Task: estimate the LDA result for tetragonal SnGe (space group #119) (-1% strain applied along the [110] axis).
Answer: density of states at the Fermi level 0.433 states/eV per atom, mean Fermi velocity 12.52 10⁵ m/s and uniaxial stress, positive in tension -1.096 GPa

Q: What does SCAN give for cubic elemental tin (Sn) (space group #225)?
A: The density of states at the Fermi level is 0.512 states/eV per atom, the mean Fermi velocity is 15.60 10⁵ m/s, the elastic constant C11 is 32.94 GPa, the elastic constant C12 is 47.65 GPa and the elastic constant C44 is 7.49 GPa.

Q: What does PBE give for YAl2Si2 (space group P-3m1) (at 6 GPa)?
A: The density of states at the Fermi level is 0.319 states/eV per atom.

Q: What does r²SCAN give for rhombohedral FeIr3Sn4 (space group #146) ((0001)-plane biaxial strain: +2.4%) (remark: not the ground state)?
A: The density of states at the Fermi level is 0.467 states/eV per atom, the spin polarisation near the Fermi level is -42.90 % and the largest spin moment on one atom is 2.307 μB.

Q: What does PBE give for cubic ScCd3Ag4 (space group #229)?
A: The density of states at the Fermi level is 0.509 states/eV per atom.

Task: estimate the PBE+D3(BJ) result for orthorhombic Au2BrI (space group #38) ((010)-plane biaxial strain: +1%).
Answer: density of states at the Fermi level 0.084 states/eV per atom, energy relative to the unstrained cell 1.891 meV/atom and mean in-plane stress, positive in tension 1.040 GPa

Q: What does revPBE give for L12 Pt3In (space group #221) ((111)-plane biaxial strain: -0.8%)?
A: The density of states at the Fermi level is 0.785 states/eV per atom and the mean Fermi velocity is 3.933 10⁵ m/s.

Q: What does optB88-vdW give for monoclinic Hf3Zr2N5 (space group #12) (-2.4% strain applied along the [001] axis)?
A: The density of states at the Fermi level is 0.289 states/eV per atom.

Task: estimate the PBEsol result for LaB5C (space group P4mm).
Answer: density of states at the Fermi level 0.209 states/eV per atom

Q: What does PBE give for hexagonal Ni6BGa2 (space group #189) (lattice fixed to that of Ni6BSi2)?
A: The density of states at the Fermi level is 0.668 states/eV per atom.

Task: estimate the WC result for BaCaMn2O6 (space group P4/mmm) (remark: not the ground state).
Answer: density of states at the Fermi level 0.265 states/eV per atom, spin polarisation near the Fermi level 99.18 % and largest spin moment on one atom 2.623 μB

Q: What does WC give for tetragonal bismuth orthovanadate (BiVO4) (space group #115) (at 20 gigapascals)?
A: The density of states at the Fermi level is 0.746 states/eV per atom.